Calculated properties

[r²SCAN ΔSCF on HSE06 geometries] SiO2/4H-SiC(1-100) interface, Si atom (bonded to 3 O at 1.63 to 1.64 Å; 1.5 Å from the defect's centre; 4.1 Å into the amorphous SiO2 from the interface) at an O vacancy (charge 0; 4.6 Å into the amorphous SiO2 from the interface) in a stack (remark: atoms' shifts narrowly missed their lab check; one small model of the interface; the frozen core made Si's shifts 12% too large in test molecules): core-level Si 2p binding-energy shift (relative to the same atom without the defect) = -0.91 eV
[HSE06 ΔSCF] (110)Si/SiO2 structure, Si atom (bonded to 1 O at 1.66 Å and 3 Si at 2.34 to 2.40 Å; 5.3 Å from the defect's centre; 0.7 Å into the Si from the interface) at interstitial H (charge +1; 0.1 Å into the amorphous SiO2 from the interface) in a stack (remark: atoms' shifts narrowly missed their lab check; one small model of the interface; the frozen core made Si's shifts 12% too large in test molecules): core-level Si 2p binding-energy shift (relative to the same atom without the defect) = 0.26 eV
[PBEsol ΔSCF on HSE06 geometries] monoclinic HfO2(001) on amorphous SiO2, Si atom (bonded to 4 O at 1.59 to 1.67 Å; 2.3 Å from the defect's centre; 0.9 Å into the amorphous SiO2 from the interface) at interstitial H (charge +1; 1.7 Å into the amorphous SiO2 from the interface) in a stack (remark: atoms' shifts narrowly missed their lab check; one small model of the interface; the frozen core made Si's shifts 12% too large in test molecules): core-level Si 2p binding-energy shift (relative to the same atom without the defect) = 1.08 eV, initial-state part of the Si 2p shift (relative to the same atom without the defect) = 0.99 eV, final-state (screening) part of the Si 2p shift (relative to the same atom without the defect) = 0.09 eV
[r²SCAN ΔSCF on HSE06 geometries] nitrided SiO2/Si0.75Ge0.25(110) (strained to Si), Si atom (bonded to 3 O at 1.60 to 1.61 Å and 1 N at 1.73 Å; bonded to the added O; 0.8 Å into the amorphous SiO2 from the interface) at an N dangling bond (backed by two Si) with O in place of the N (charge 0; 0.1 Å into the amorphous SiO2 from the interface) in a stack (remark: atoms' shifts narrowly missed their lab check; one small model of the interface; the frozen core made Si's shifts 12% too large in test molecules): core-level Si 2p binding-energy shift (relative to the same atom without the defect) = 0.37 eV